Calculations on the intermediate in the aqueous cleavage of the Si-Si bond of SiF-Si at a corner of a ten-atom cage cut from silicon and capped with H, as on a (111) face (a cluster model of silicon) by water (helped by H3PO4) (3 further explicit waters, etchant at 1 mol/L, associative path; at this point: adduct) with ωB97M-V/SMD//B3LYP-D4 yield a Si-Si WBO (bond to leaving group) of 0.80, a central Si atomic charge (IAO) of 0.75 e, an IAO charge q(Si) of the leaving atom of 0.03 e and a Si-O WBO (newly formed bond) of 0.54.

Calculations on the lanthanum–titanium complex (La_Hf–Ti_Hf) in hafnium orthosilicate (HfSiO₄) (I4₁/amd, tetragonal) (in its lowest form at each charge) with r2SCAN (remark: the supercell may bias an open shell's anisotropy; not checked against measurements) yield a dE_f/dε for biaxial strain in the (001) plane, tension positive, q = 0 of -188 meV/%, a strain derivative of the defect formation energy for uniaxial stress along [100] (tensile strain positive), charge state 0, minimum over defect orientations of -110 meV/% and a highest slope of formation energy vs. tensile strain among defect orientations, uniaxial stress along [100], charge 0 of -68 meV/%.

With r2SCAN, we obtain for an O vacancy with added N near the interface of amorphous Al₂O₃ on β-Ga₂O₃(2̄01) (1.1 Å into the β-Ga2O3 from interface 1) (remark: one site in one model; shallow levels aren't counted) a lowest-formation-energy charge state, E_F at VBM of β-Ga₂O₃ of 1 e and a ground-state charge q at the n-type limit (E_F = CBM) of β-Ga₂O₃ of -1 e.

Calculations on Rh(110) with one Rh atom 4.0 Å below the surface replaced by Ir with rev-vdW-DF2 (remark: this method missed its lab check on pure metals) yield an E_sub (Ir replacing Rh, solid Ir and Rh as references) of -0.07 eV and an energy of the impurity at this site relative to the same kind of site 5.2 Å deep (negative means more stable here) of -0.01 eV.

With DD-PBE0 on HSE06 geometries, we obtain for the aluminum–aluminum complex (Al_Sn–Al_Sn) in cassiterite (stannic oxide) (charge -1, spin 1/2, about Cs symmetry, nucleus: Al with 6 O at 1.89 to 2.11 Å, part of the defect, 2.11 Å from the atom with the most spin) a ²⁷Al C_Q of -3.49 MHz and a net unpaired spin inside the atomic Voronoi polyhedron of -0.007 electrons.

Calculations on CH3OH adsorbed on Ru(10-15) precovered with 2.4 Me-amd per nm² (1.69 nm² cell, Me-amd: N,N'-dimethylacetamidinate) with rev-vdW-DF2 (remark: this method missed its lab check on clean surfaces) yield an adsorption energy E_ads (negative = bound) of -0.69 eV.

Calculations on an O atom (bonded to 1 In, 1 Ga and 1 Zn; 2.76 Å from the defect) at an O vacancy holding one H (charge -1; as H on metal; the missing O was bonded to 1 In, 1 Ga and 1 Zn; nearest metals Zn at 1.5 Å, Ga at 1.8 Å, In at 2.0 Å, Ga at 2.7 Å and Zn at 3.5 Å) in amorphous 2:1:1 indium-gallium-zinc oxide with HSE06 on r2SCAN geometries (remark: such values missed their lab check; a learned potential made the glass; the structure isn't a minimum in HSE06; it may ionize in a larger cell; metals trap two of the electrons, and in HSE06 such forms are almost never as stable as charge +1) yield a C_Q (e²qQ/h) of ¹⁷O of 4.07 MHz.

With HSE06 on r2SCAN+rVV10 geometries, we obtain for the antipolar Pbca phase of HfO₂ with Al substituted on 12.5% of the cation sites and 3.12% of the O sites vacant for charge compensation (clamped to the polar phase's (001) plane at -2% biaxial strain, in its own lowest orientation, one quasi-random Hf28Al4O62 cell) (remark: not checked against measurements) a calculated bandgap energy (counting any defect levels) of 5.48 eV.

Calculations on an F atom (bonded to C, and to Ti of the surface) of intact adsorbed CH3F on bare C54-TiSi2(001) (coverage 0.64 per nm²) with r2SCAN ΔSCF on r2SCAN+rVV10 geometries (remark: not checked against measurements; the thin slab distorts; the surface is metastable, as it has a lower form) yield a BE(F 1s) + Φ(adsorbate-free surface) − BE(F 1s, F bonded to C in CH₃F gas) of -1.26 eV, a F 1s BE shift, initial-state part (adsorbate-free surface WF added, reference: F bonded to C in gas-phase CH₃F) of 2.06 eV and a F 1s BE shift due to final-state effects, referenced to F bound to C in CH₃F vapor (WF of the adsorbate-free surface added to the BE) of -3.32 eV.

Calculations on one F atom on free-standing monolayer 1H-MoS2 with one S vacancy in the upper face with RPBE-D3(0) on r2SCAN+rVV10 geometries (remark: r2SCAN+rVV10 missed the one such barrier measured; bonds of the sheet break open; partly strain, at r2SCAN+rVV10's lattice constant) yield an energy of the penetration transition state with respect to the isolated atom of 1.86 eV, a through-sheet TS energy relative to ½ F₂ of 2.84 eV and an E_TS for crossing the sheet vs an adatom on the pristine sheet of 3.30 eV.

With G0W0@ωB97X-D3(BJ)//ωB97X-D3(BJ), we obtain for gaseous GeCl2(OH2) (name: aquadichlorogermanium) a binding energy of occupied level 1 counted down from the HOMO, degenerate levels counted once of 10.0 eV, a binding energy of occupied level 2 counted down from the HOMO, degenerate levels counted once of 11.1 eV, a binding energy of occupied level 3 counted down from the HOMO, degenerate levels counted once of 11.6 eV, a binding energy of occupied level 4 counted down from the HOMO, degenerate levels counted once of 11.8 eV, a binding energy of occupied level 5 counted down from the HOMO, degenerate levels counted once of 12.3 eV and a binding energy of occupied level 6 counted down from the HOMO, degenerate levels counted once of 13.0 eV.

Calculations on Si on B's site next to a vacancy of B in h-BN (P63/mmc) (at the measured lattice, charge -3, spin 1/2, about C1 symmetry) with HSE06 yield an integrated spin density summed over all B sites of 0.16 electrons, an integrated spin density summed over all N sites of 0.28 electrons and an integrated spin density summed over all Si sites of 0.55 electrons.

With r2SCAN, we obtain for an O atom (bonded to 2 In; to 3 In without the defect; 3.02 Å from the defect) at interstitial H (charge -1; as a hydroxyl; nearest metals Ga at 2.5 Å, In at 2.5 Å, In at 2.9 Å, In at 2.9 Å and Ga at 2.9 Å) in amorphous oxide of In and Ga in the atomic ratio 2:1 (remark: not checked against measurements; a learned potential made the glass; metals trap two of the electrons, and in HSE06 such forms are almost never as stable as charge +1; includes a lasting rearrangement of the glass; without the cell's charged background, about 0.2 eV higher per unit of positive charge; with the core hole its sign may differ) an initial-state O 1s core-level binding energy shift relative to the O average in the defect-free film of -0.33 eV and an initial-state O 1s core-level binding energy shift relative to the same atom in the defect-free structure of 0.04 eV.

Calculations on an In atom (bonded to 5 O; 3.81 Å from the defect) at an O vacancy holding one H (charge +1; as H on metal; the missing O was bonded to 1 In and 2 Ga; nearest metals Ga at 1.9 Å, Ga at 1.9 Å, In at 2.4 Å, In at 3.4 Å and Ga at 3.5 Å) in amorphous oxide of In and Ga in the atomic ratio 1:1 with r2SCAN (remark: such values missed their lab check, which had only other elements; a learned potential made the glass) yield a ¹¹⁵In NMR quadrupolar coupling parameter C_Q of 207 MHz and an asymmetry parameter η of the electric field gradient tensor of 0.27.

With PBE0-D3(BJ)//ωB97X-D3(BJ), we obtain for the homogeneous gas-phase protolytic reaction between Al(CH₃)₃ and CH₃CH₂OH producing Al(CH₃CH₂O)(CH₃)₂ and CH₄ a ΔH_rxn at 298 K of -140.6 kJ mol⁻¹.

Calculations on the homogeneous gas-phase protolytic reaction between HfI₄ and CH₃CH₂OH producing Hf(CH₃CH₂O)I₃ and HI with transition-state theory with Eckart tunneling on ωB97M-V//ωB97X-D3(BJ) (remark: this method missed its lab check on rates) yield a log10 k_HPL at 100 °C (k in cm³/molecule/s) of -13.8, a log10 k_HPL at 200 °C (k in cm³/molecule/s) of -13.9, a log10 k_HPL at 300 °C (k in cm³/molecule/s) of -13.9 and a log10 k_HPL at 400 °C (k in cm³/molecule/s) of -13.9.

Calculations on the gas-phase protolysis SiH(N(CH3)2)(OCH3)2 + CH3OH → Si(N(CH3)2)(OCH3)3 + H2 with transition-state theory with Eckart tunneling on r2SCAN-D4//ωB97X-D3(BJ) (remark: the same calculation in ωB97M-V missed its lab check on rates) yield a log10 k_HPL at 100 °C (k in cm³/molecule/s) of -28.2, a log10 k_HPL at 200 °C (k in cm³/molecule/s) of -25.6, a log10 k_HPL at 300 °C (k in cm³/molecule/s) of -23.8 and a log10 k_HPL at 400 °C (k in cm³/molecule/s) of -22.5.

With PBEsol, we obtain for an isolated Cr adatom at the A step of stepped Pd(111) (square microfacet) a first-neighbor distance to Pd at the foot of the step of 2.43 Å, a q_Bader at the step foot of 0.85 e and a magnitude of the Hirshfeld-partitioned spin moment at the step foot of 3.26 Bohr magnetons.

Calculations on the tin–zinc complex (Sn_Ga–Zn_Ga) in zincblende gallium(III) arsenide (in its lowest form at each charge) with DD-r2SCAN yield a V_rel (q = 0) of 10.2 Å^3, a (dE_f/dε_∥)_min over orientations, (001) biaxial strain, tension positive, q = 0 of -55 meV/%, a biaxial strain coefficient of the defect formation energy ((001) plane, tensile positive), highest value over all orientations, charge state 0 of -53 meV/%, a strain derivative of the defect formation energy for uniaxial stress along [110] (tensile strain positive), charge state 0, minimum over defect orientations of -28 meV/% and a highest slope of formation energy vs. tensile strain among defect orientations, uniaxial stress along [110], charge 0 of -26 meV/%.

With RPBE//rev-vdW-DF2, we obtain for the reaction Al(Me-amd)Cl* → Al(Me-amd)* + Cl* on Al-terminated NiAl(100) (Me-amd: N,N'-dimethylacetamidinate) (remark: this method puts whole depositions too far uphill) a reaction energy for separately adsorbed reactants and products of 0.24 eV.

Calculations on a short-circuited capacitor of tetragonal P4mm PbZr₀.₅Ti₀.₅O₃(001) with Rh-terminated RhAl(001) electrodes (16 cation planes thick, ending in (Zr,Ti)O2 below and PbO above, ordered alloy, CsCl-type RhAl strained to fit the film, abrupt single-domain model, polarized away from the top interface, planes counted from the interface that the polarization points away from) with r2SCAN+rVV10 (remark: not checked against measurements; the electrode is strained by up to 5.2%) yield a layer-averaged cation Bader charge (cation layer 7) of 1.40 e, a layer-averaged cation Bader charge (cation layer 8) of 2.47 e, a layer-averaged cation Bader charge (cation layer 9) of 1.40 e, a layer-averaged cation Bader charge (cation layer 10) of 2.47 e, a layer-averaged cation Bader charge (cation layer 11) of 1.40 e and a layer-averaged cation Bader charge (cation layer 12) of 2.47 e.

Calculations on the titanium–zirconium complex (Ti_Hf–Zr_Hf) in hafnium dioxide (HfO₂) (Pca2₁, orthorhombic) (charge -1, spin 1/2, about C1 symmetry, nucleus: Ti with 7 O at 2.03 to 2.39 Å, part of the defect and with the most spin) with HSE06 (remark: the electron may be partly the host's own) yield a net unpaired spin inside the atomic Voronoi polyhedron of 0.910 electrons, a s contribution to the site's PAW-sphere spin magnetisation of 0.005 electrons, a l = 1 component of the spin population in the atom's PAW sphere of 0.007 electrons and an integrated d spin density inside the atomic PAW sphere of 0.876 electrons.

With transition-state theory on HSE06-D3(BJ)//r2SCAN+rVV10 with a ωB97M-V cluster correction, we obtain for the etch step (*Ge)3GeH + N2O(g) → (*Ge)2GeH-O-*Ge + N2(g) (N2O inserting O into the Ge-Ge back bond) on (111) surface of germanium with every outermost atom terminated by a single hydrogen atom (1.25 nm² cell) (remark: r2SCAN+rVV10 missed its lab check on barriers; a lower path may exist) a log base 10 of the number of barrier crossings per second per open site from the gas at 25 °C and 1 Torr of -36.0, a log base 10 of the number of barrier crossings per second per open site from the gas at 250 °C and 1 Torr of -18.9, a log base 10 of the number of barrier crossings per second per open site from the gas at 600 °C and 1 Torr of -9.7, a log10 of the elementary-step rate constant in s⁻¹ from the adsorbed state at T = 25 °C of -28.9 and a log10 of the elementary-step rate constant in s⁻¹ from the adsorbed state at T = 250 °C of -11.1.

Calculations on an In atom (bonded to 5 O; 3.89 Å from the defect) at an O vacancy (charge 0; the missing O was bonded to 3 In; nearest metals In at 1.7 Å, In at 1.8 Å, In at 2.1 Å, In at 3.5 Å and In at 3.8 Å) in amorphous In-Zn oxide (In:Zn = 5:1) with LAK on r2SCAN geometries (remark: such values missed their lab check, which had only other elements; a learned potential made the glass; it may ionize in a larger cell) yield a ¹¹⁵In NMR quadrupolar coupling parameter C_Q of 157 MHz.